Calculated properties

At the DFT-PBEsol level, a 4-atom Ni cluster on hydroxylated monoclinic HfO<sub>2</sub>(-111), with 2.3 terminal OH and 2.3 bridging OH per nm² (unreacted with the surface) (remark: the same calculation in r2SCAN+rVV10 missed its lab check) shows a total energy difference, heaped or upright configuration minus flat-lying configuration of -0.79 eV.

At the DFT-r2SCAN level, Mn substituting for Al at the Σ11 (113)[1-10] symmetric tilt grain boundary in L12 Al3Sc (substituting for Al 3.8 Å from the boundary plane, one solute atom per 1.11 nm²) (remark: not checked against measurements) shows an energy of the segregated solute minus that of the solute on a substitutional site in bulk Al<sub>3</sub>Sc of 0.03 eV.

At the rev-vdW-DF2//r2SCAN+rVV10 level, the reaction Mg(OiPr)2* → Mg vacancy + Mg(OiPr)2(g) at a top Mg atom (originally bonded to 5 F) on MgF2(110) (1.58 nm² cell) (remark: not checked against measurements; a state may be metastable) shows an E<sub>des</sub> of the etch product of 5.13 eV.

According to rev-vdW-DF2, the reaction Rh(EtCp)(cod)* → Rh(cod)* + (EtCp)* on Rh(111) precovered with 7.6 O per nm² (1.57 nm² cell, cod: 1,5-cyclooctadiene) (remark: the layer has a lower arrangement that the search missed; the layer rearranges into a higher form than its reference, and a lower one may exist; the search may have missed a lower arrangement of the layer; the saddle is mainly another motion than the bond's breaking) has a d(Rh–C) at the transition state for the bond being cleaved of 2.26 Å, a transition-state imaginary-mode wavenumber with immobile slab atoms, sign dropped of 47 cm-1, a net charge on the adsorbate at the saddle point (Bader partitioning) of 0.46 e and a change in forward activation energy on including zero-point energy of -0.07 eV.

According to r2SCAN-D4//rev-vdW-DF2, the sublimation Zn2(C9H18NO)2(Et)2(s) → Zn2(C9H18NO)2(Et)2(g) (C9H18NO has SMILES CC1(C)CCCC(C)(C)N1[O-]) (molecular crystal, space group P-1, 1 formula unit per primitive cell, an ordered model of a disordered crystal) (remark: the same calculation in rev-vdW-DF2 missed its lab check on differences between like compounds) has a ΔE<sub>sub</sub> (static, no vibrations) of 126.1 kJ/mol, a molar enthalpy of sublimation at T = 298 K of 122.9 kJ/mol and a change in D4 dispersion energy on sublimation (static, gas minus crystal) of 93.8 kJ/mol.

At the RPBE//r2SCAN+rVV10 level, the reaction HCl(g) → HCl(surface, split or whole) on NH<sub>2</sub>/H-terminated GaN(10-10) (NH<sub>2</sub> on every top Ga, H on every top N) with 2.0 HCl nm⁻² adsorbed (0.99 nm² cell) (remark: not checked against measurements) shows a mean energy change of the reaction on going from zero to this coverage of -1.11 eV and a mean reaction energy between 1.0 nm⁻² and this coverage of -1.21 eV.

At the DFT-HSE06 level, a substitutional Ni impurity at the La site (Ni<sub>La</sub>) in A-La<sub>2</sub>O<sub>3</sub> (charge -2, spin 1/2, about C1 symmetry, nucleus: Ni with 3 O at 1.94 to 2.10 Å and 2 La at 3.00 to 3.02 Å, part of the defect and with the most spin) (remark: transition-metal guests' couplings missed their lab check; much of the isotropic part may be the PAW potential's error; the orbital term is left out, and may be large) shows an isotropic ⁶¹Ni hyperfine interaction of 56.4 MHz.

At the ωB97X-D3(BJ) level, the transition state of the gas-phase oxidative addition Mo(EtCp)2 + NH3 → MoH(EtCp)2(NH2) (triplet path) shows an interatomic distance R(N-H) of the cleaving bond of 1.41 Å, a Mayer bond order (MBO) of the N–H bond being broken of 0.39, a length of the forming Mo–N bond of 2.11 Å, a Mayer bond order (MBO) of the Mo–N bond being formed of 0.52, a length of the forming Mo–H bond of 1.73 Å and a Mayer bond order (MBO) of the Mo–H bond being formed of 0.56.

At the r2SCAN on HSE06 geometries level, Au on Si's site next to interstitial vanadium (V, which isn't a vacancy) in diamond cubic Si (Fd-3m) (charge -1, spin 3/2, about C3v symmetry, nucleus: Au with 4 Si at 2.31 to 2.46 Å and 1 V at 2.61 Å, part of the defect, 2.61 Å from the atom with the most spin) (remark: sensitive to the k-mesh) shows a spin-up minus spin-down electron count in the atom's Voronoi cell of -0.052 electrons.

At the DFT-HSE06 level, a substitutional Zn impurity at the Ge site (Zn<sub>Ge</sub>) in tetragonal GeO<sub>2</sub> (charge 0, spin 1, about Cs symmetry, nucleus: Ge with 6 O at 1.82 to 1.95 Å, 1.95 Å from the atom with the most spin) (remark: the isotropic part lacks core polarization) shows a ⁷³Ge Fermi contact hyperfine interaction of 6.66 MHz and a ⁷³Ge anisotropic hf coupling A<sub>aniso</sub> (A∥ = A<sub>iso</sub> + 2A_aniso) of -0.15 MHz.

At the r2SCAN on r2SCAN+rVV10 geometries level, a C atom (in a molecule with no bond to the surface; bonded to 3 H and N; one of 6 alike) of intact adsorbed HfCp(NMe2)3 on bare MgO(100) surface (coverage 0.71 per nm²) shows an initial-state Bader charge of C (no core hole) of 0.37 e, a Bader atomic charge q(C) in the core-hole final state, hole charge counted of -0.78 e, an increase in the adsorbate's Bader electron population with the core hole (an overestimate of the charge transfer) of 0.11 and a spread of initial-state C 1s binding-energy shifts over like sites (maximum minus minimum) of 0.27 eV.

According to LAK on r2SCAN geometries, an O atom (bonded to 3 Ga; 3.04 Å from the defect) at interstitial H (charge -1; as a hydroxyl; nearest metals Zn at 2.5 Å, Ga at 2.5 Å, Ga at 2.5 Å, Ga at 2.6 Å and Ga at 2.8 Å) in amorphous gallium zinc oxide with an atomic Ga:Zn ratio of 5:1 (remark: such values missed their lab check; a learned potential made the glass; metals trap two of the electrons; includes a lasting rearrangement of the glass) has a ¹⁷O C_Q of 4.57 MHz.

At the DFT-r2SCAN level, 4H-SiC (P63mc) doped with 3.8×10²⁰ cm⁻³ Sb (0.781% of the C sublattice) (periodic array of neutral dopants, site beside 4 Si (hexagonal), at the undoped r2SCAN lattice, site symmetry 3m, no spin-orbit coupling) (remark: the same calculation in HSE06 missed its lab check; another form is close in energy, and other methods may prefer it) shows a m*<sub>e</sub>,opt of the undoped host in the RBA at matched carrier density of 0.407 m_e and a rigid-band unscreened plasma energy of the pristine host at equal electron density of 1.13 eV.

According to ωB97X-D3(BJ), gaseous Ir(EtCp)(SiH3)2(CO) has a total dipole moment of 5.02 D.

At the r2SCAN+rVV10 level, the band of the in-plane vibration of H bonded to three Mo (mixed with the up-and-down vibration of H bonded to three Mo; 2 modes per cell) at the reacting site after the step BH3 → BH2* + H* on bare Mo(110) surface (1.1 nm² cell) (remark: such values missed their lab check in r2SCAN+rVV10; the product may have lower forms) shows a minimum harmonic wavenumber among the band's modes of 798 cm-1 and a highest harmonic normal-mode frequency within the band of 812 cm-1.

According to RPBE//rev-vdW-DF2, the surface reaction Al(CH<sub>3</sub>CH(CH<sub>2</sub>)CH<sub>3</sub>)(C5H4C2H5)(ad) → Al(CH<sub>3</sub>CH(CH<sub>2</sub>)CH<sub>3</sub>)(ad) + C5H4C2H5(ad) on Al/Ru-terminated RuAl (110) (remark: an adsorbate's ring lies on the surface, and has nearly left its metal) has an E<sub>a</sub> from the adsorbed reactant of 0.02 eV.